- short-circuited IrO$_{2}$(100)/Pca2_1-Hf$_{0.5}$Zr$_{0.5}$O$_{2}$(001)/IrO$_{2}$(100) heterostructure with each electrode terminated by its O plane, 8 cation planes thick, ordered alloy, rutile IrO2 strained to fit the film, abrupt single-domain model, polarization counted from cubic fluorite, with 1/2 O added and 1/2 H added for each outermost cation at its top interface, polarized away from the top interface, at the interface that the polarization points away from: r2SCAN+rVV10 (remark: not checked against measurements; the film reconstructed here) density of atomic contacts across the interface between film-side Zr and electrode-side Ir 5.0 per nm², length of the shortest contact between zirconium in the film and iridium in the electrode 3.22 Å, mean contact distance d(Zr_film–Ir_electrode) 3.47 Å